First-principles data

Formula; Case; Functional; Result
first TS in the aqueous-phase, H₂SO₄-promoted hydrolysis of the Si-O bond of SiO₂ modeled as the cluster Si(OSiH₃)(OH)₂-OSiH₃; "3 further explicit waters, etchant at 1 mol/L, its parts already together, associative path; at this point: Si-O forms"; B3LYP-D4/C-PCM; "internuclear distance of the scissile Si–O bond to the leaving group 1.692 angstrom; imaginary frequency magnitude 118 1/cm; Si-O distance (forming bond) 2.273 angstrom; angle between the forming bond and the leaving-group bond 179 deg"
the second intermediate in the aqueous cleavage of the Si-O bond of Si(OH)F2-OSiH3 (a cluster model of SiO2) by NH2O⁻; "3 further explicit waters, etchant at 1 mol/L, associative path; at this point: adduct"; B3LYP-D4/C-PCM; internuclear distance of the scissile Si–O bond to the leaving group 1.763 angstrom